Simulation summary

| Compound | Symmetry | Case | Method | Remark | Result |
|---|---|---|---|---|---|
| gas-phase dissociation MoCl4(NMe2)⁺ → MoCl3(NMe2)⁺ + Cl | - | - | ωB97M-V//ωB97X-D3(BJ) | not checked against measurements | E$_{diss}$ at 0 K 1.28 eV |
| InGaZnO$_{4}$ in the amorphous state | - | In atom (bonded to 5 O; 3.62 Å from the defect) at interstitial H (charge +1; as a hydroxyl; nearest metals In at 2.5 Å, In at 2.7 Å, In at 2.7 Å, Ga at 2.7 Å and Ga at 2.8 Å) | LAK on r2SCAN geometries | such values missed their lab check, which had only other elements; a learned potential made the glass | ¹¹⁵In C_Q 203 MHz |
| F-covered TiN(100) at a coverage of 5.6 F atoms/nm², starting from the clean surface | - | removal of one surface atom as TiF4(g), 0.71 nm² surface cell | rev-vdW-DF2//r2SCAN+rVV10 | not checked against measurements; an upper bound | ΔE$_{rem}$ (minimum over sites found, any ligands supplied by the surface) 4.04 eV |
| Sb-substituted wurtzite AlN (4.17% cation-site substitution) | - | zero stress, one Al$_{46}$Sb$_{2}$N$_{48}$ special quasirandom structure (SQS) | DFT (LDA) | - | stiffened longitudinal acoustic velocity along c 10.15 km/s |
| CuScSi | P$\bar{6}$2m | after r2SCAN structural relaxation | DFT (r2SCAN) | - | Fermi velocity averaged over the Fermi surface 4.25 ×10⁵ m/s |
| amorphous In-Ga-Zn-O (In:Ga:Zn = 2:2:1) | - | Ga atom (bonded to 4 O; 2.96 Å from the defect) at interstitial H (charge +1; as a hydroxyl; nearest metals In at 2.3 Å, In at 2.6 Å, In at 2.7 Å, In at 2.7 Å and Ga at 3.0 Å) | HSE06 on r2SCAN geometries | such values missed their lab check; a learned potential made the glass; includes a lasting rearrangement of the glass | ⁷¹Ga quadrupolar coupling constant C_Q 20.2 MHz |
| Ga$_{2}$O$_{3}$ in the amorphous state | - | Ga atom (neighbours O at 1.87, 1.88, 1.91 and 2.05 Å; nearest metal Ga at 2.75 Å; 1.94 Å from the defect) at an O vacancy holding one H (charge 0; as H on metal; the missing O was bonded to 3 Ga; nearest metals Ga at 1.8 Å, Ga at 1.9 Å, Ga at 2.1 Å, Ga at 3.1 Å and Ga at 3.3 Å) | DFT (r2SCAN) | not checked against measurements; a learned potential made the glass; this method's Ga and In couplings were 30 to 70% too small in two measured radicals; the isotropic part lacks core polarization; this form is never the stable one in HSE06 | isotropic ⁶⁹Ga hyperfine interaction A$_{iso}$ 872 MHz; smallest-magnitude principal component of the ⁶⁹Ga HFC tensor 839 MHz; principal value of A(⁶⁹Ga) with the second-largest magnitude 842 MHz; gallium-69 principal hyperfine parameter A of largest magnitude 936 MHz |
| gas-phase dissociative electron attachment e⁻ + Zr(OMe)2 → Zr(OMe) + OCH3⁻ | - | - | B2GP-PLYP-D3(BJ)//ωB97X-D3(BJ) | not checked against measurements; a ground state's spin is unsure; spin-contaminated | thermodynamic threshold energy at 0 K 3.48 eV |
| gas-phase dissociation Ru(allyl)Br(CO)3 → Ru(allyl)(CO)3 + Br | - | - | PBE0-D3(BJ)//ωB97X-D3(BJ) | not checked against measurements | 0 K bond dissociation energy 2.95 eV |
| gas-phase reaction Sb(iBu)3 → SbH(iBu)2 + Me2C=CH2 | - | - | transition-state theory on ωB97M(2)//PBE0-D3(BJ) | not checked against measurements | lg(k∞/s⁻¹) at T = 200 °C -15.4; lg(k∞/s⁻¹) at T = 300 °C -10.2; lg(k∞/s⁻¹) at T = 400 °C -6.6 |
| gas-phase dissociation AlF3(PMe3) → AlF2(PMe3) + F | - | - | ωB97M-V//ωB97X-D3(BJ) | not checked against measurements | 0 K bond dissociation energy 7.14 eV |
| aqueous [Cu(H2NSO3)(H2O)3] | - | roughly tetrahedral, singlet, ligand bound by 1 amide N; ligand, in any protonation state: sulfamate | B3LYP-D4/C-PCM with no outer waters | - | bond length r(O-H) at the H bearing the most positive charge 0.971 Å; zero-point energy 300.6 kJ/mol; ligancy of Cu 4 |
| reaction ZrH$_{2}$F(g) → ZrH$_{2}$(g) + F(g) | - | - | PBE0-D3(BJ)//ωB97X-D3(BJ) | not checked against measurements | 0 K bond dissociation energy 6.74 eV |
| amorphous In-Ga-Zn oxide (In:Ga:Zn = 1:3:6) | - | Zn atom (bonded to 4 O; 3.00 Å from the defect) at interstitial H (charge -1; as a hydroxyl; nearest metals Zn at 2.5 Å, Zn at 2.5 Å, Zn at 2.6 Å, Zn at 2.8 Å and Zn at 3.0 Å) | DFT (r2SCAN) | not checked against measurements; a learned potential made the glass; it may ionize in a larger cell; metals trap two of the electrons, and in HSE06 such forms are almost never as stable as charge +1; without the cell's charged background, about 0.2 eV higher per unit of positive charge; with the core hole its sign may differ | Zn 1s binding energy shift in the initial-state approximation, relative to the Zn mean in the pristine film -0.26 eV; Zn 1s binding energy shift without final-state effects, relative to the same atom in the absence of the defect -0.19 eV |
| the reaction cyclo[CH(SiI2)CHCHCHCH]* → (Cp)* + SiI2* on Si-terminated TaSi2(10-12) | - | - | rev-vdW-DF2 | this method missed its lab check | E$_{a}$ from the adsorbed reactant 1.13 eV |
| Ni(Me-amd) adsorbed on Ni/Si-terminated NiSi(111) | - | Me-amd: N,N'-dimethylacetamidinate | rev-vdW-DF2 | - | minimum adsorbate–surface Ni–Si distance 2.21 Å; shortest bond between an Ni atom of the adsorbate and an Ni atom of the surface 2.49 Å; minimum adsorbate–surface N–Si distance 1.84 Å; longest carbon-nitrogen bond length in the adsorbate 1.46 Å; intramolecular C–C bond length of the adsorbed species 1.50 Å; Ni-N bond length of the adsorbed species 1.90 Å |
| *H$_{2}$O → *OH + *H over Ni(111) | - | - | r2SCAN+rVV10//rev-vdW-DF2 | the same calculation in rev-vdW-DF2 missed its lab check | E$_{a}$ from the adsorbed reactant 1.00 eV; saddle-point energy with respect to the gaseous reactant 0.41 eV |
| Rh3 adsorbed on single-layer 1T-SnS$_{2}$ | - | - | r2SCAN+rVV10 | this method missed its lab check; reactions weren't searched for, so a lower one may exist | energy of a surface-bond-breaking form relative to the ground-state intact form -3.79 eV |
| freestanding ($\bar{1}$11)-oriented monoclinic ZrO$_{2}$ (P21/c) thin film with a thickness of 5 cation layers | - | both in-plane lattice parameters strained by -3%, bare faces | PBEsol on r2SCAN+rVV10 geometries | not checked against measurements | surface energy σ (mean of both faces, relative to the equally strained crystal) 0.97 J m⁻²; energy relative to the unstrained bulk monoclinic (P21/c) phase 323.0 meV per cation; bulk energy difference ΔE (equally strained parent crystal minus unstrained monoclinic P21/c) 70.1 meV per cation; absolute vacuum-level difference between the two surfaces 0.00 eV |
| Hf$_{0.5}$Zr$_{0.5}$O$_{2}$ in the tetragonal P42/nmc structure with Ca replacing 6.25% of the cations, charge-balanced by vacancies on 3.12% of the O sites | - | coherent with the (111) plane of the polar phase at -2% biaxial strain, in its own most stable orientation, one SQS supercell (Hf$_{15}$Zr$_{15}$Ca$_{2}$O$_{62}$) | DFT (PBEsol) | not checked against measurements; the tetragonal cell is distorted, and is tetragonal only on average | computed VBM–CBM gap (counting any defect levels) 3.77 eV |
| N$_{2}$ on Si-terminated tetragonal MoSi$_{2}$(112) in the presence of preadsorbed nitrogen (9.7 × 10¹⁴ atoms/cm²) | - | surface cell area 1.24 nm² | rev-vdW-DF2 | this method missed its lab check on clean surfaces; the surface itself rearranges; the layer has a lower arrangement that the search missed; may include a further rebuilding of the surface | E$_{ads}$ (negative if bound) -0.14 eV; adsorption energy difference from the bare surface (positive if weaker) -0.02 eV |
| Si/Ti-terminated (131) surface of C54-type TiSi$_{2}$ with an adsorbed NO layer (lattice constants a < b < c) | - | surface cell area 1.11 nm² | rev-vdW-DF2 | not checked against measurements; at best metastable in rev-vdW-DF2 | coverage-averaged adsorption energy at 9.0/nm², per adsorbate, negative when stable -2.46 eV |
| the aqueous equilibrium [Ru(H2O)6]³⁺ + C3H4N2 ⇌ [Ru(C3H4N2)(H2O)5]³⁺ + H2O | - | ligand, in any protonation state: pyrazole | PBE0-D3(BJ)/SMD//B3LYP-D4 with 12 explicit outer waters | the same calculation in ωB97M-V/SMD missed its lab check; the method's mean absolute error on like measurements is 2.2 log units | log10 of the complex formation constant at 25 °C 8.0 |
| Ir_2/ZnO(10$\bar{1}$0) (wurtzite, bare surface) | - | most stable structure that is 3D or stands on the surface | r2SCAN+rVV10 | - | d$_{min}$(Ir-Ir) in the cluster 2.24 Å; min. distance to a surface oxygen atom 2.16 Å; net atomic charge summed over the cluster, Bader method 0.07 e; net spin magnetisation of the cluster by Hirshfeld partitioning 2.0 Bohr magnetons; cluster/support interaction energy with the isolated cluster kept at its adsorbed geometry (positive for attraction) 2.88 eV |
| (001)-oriented SnF$_{4}$ surface | - | reaction Sn* + 4 F* + 4 Hhfac(g) → Sn vacancy + Sn(hfac)4(g) + 4 HF(g) at a top Sn atom (originally bonded to 6 F), 1.65 nm² surface cell | ωB97M-V//r2SCAN+rVV10 | r2SCAN+rVV10 missed its lab check on which materials etch | overall reaction energy per atom removed 3.83 eV |
| tetragonal hafnium oxide | - | Ti$_{i}$ center | DD-RSH-CAM | a lower state may be missing; a further charge may be stable; this method missed its lab check | max. stable charge state q 4 e; minimum stable charge q$_{min}$ 0.00 e |
| pristine Au(111) | - | ordered monolayer of the phosphonic acid C8H19O3P (R-PO(OH)2 → RPO3H* + ½ H2, R = octyl), molecules packed at 4.58 per nm², 1 to a cell | rev-vdW-DF2 | not checked against measurements; without the herringbone reconstruction | monolayer formation energy per molecule from the uncoated substrate and the vapor (negative values favorable) -1.04 eV; area-normalised energy of reaction between the uncoated substrate and the vapour (negative when exothermic) -4.7 eV/nm²; work function of the bare surface 5.44 eV |
| Ir(111) whose terrace holds 3.9 O atoms per nm² | - | etch step *IrO2 + *O → IrO3(g) (the Ir is an adatom, and takes O from the terrace), 1.02 nm² surface cell | r2SCAN+rVV10 | not checked against measurements; the open-shell product is less sure | net reaction energy after product desorption 3.88 eV; energy to desorb the gaseous product 2.94 eV |
| pseudomorphic Mg on Mo(100) | - | 3 monolayers | r2SCAN+rVV10 | the slab's magnetism may be an artefact | work function Φ 3.66 eV; min. distance, first deposited layer to substrate molybdenum atoms 2.86 Å; abs(m$_{s}$) per atom in the topmost layer, Hirshfeld partitioning 0.00 Bohr magnetons |
| bare W(110) surface | - | reaction Mo(NMe2)4 → Mo(NMe2)3* + NMe2* (Mo(NMe2)4 = tetrakis(dimethylamido)molybdenum), 1.13 nm² supercell | r2SCAN+rVV10 | not checked against measurements; other bonds change too | reaction energy to the adsorbed products, relative to the separated reactants -5.64 eV |
| clean W(110) vs. amorphous SiO$_{2}$ with 4.1 OH/nm² | - | initial uptake of tetrakis(ethylmethylamido)hafnium after the inhibitor 3-hexyne (100 Pa; a full layer wherever it stays), partial pressure of the precursor: 10 Pa | transition-state theory on optB88-vdW//r2SCAN+rVV10 (no better than guessing on published processes) | r2SCAN+rVV10 missed its lab check on sticking probabilities; first steps on ideal surfaces, not a film's selectivity; one patch of a glass that a learned potential made; the slab has a lower form; this approach missed its lab check on selectivity; uptake on SiO2 may be too high; uptake on W(110) is rough | log10[uptake rate on W(110) / uptake rate on SiO$_{2}$] at 150 °C -23.6; log10[uptake rate on W(110) / uptake rate on SiO$_{2}$] at 250 °C -21.3; log10[uptake rate on W(110) / uptake rate on SiO$_{2}$] at 350 °C -19.6 |
| GaSb | F-43m | Sn on Ga's site at the intrinsic stacking fault on (111), charge +1 | DFT (r2SCAN) | - | Bader charge of Sn at the site nearest the fault plane 0.37 e; d$_{min}$(Sn–X) at the site nearest the fault plane, X = any neighboring atom 2.814 Å; Q$_{Bader}$(Sn), far from the fault 0.37 e; d$_{NN}$(Sn) far from the fault 2.812 Å |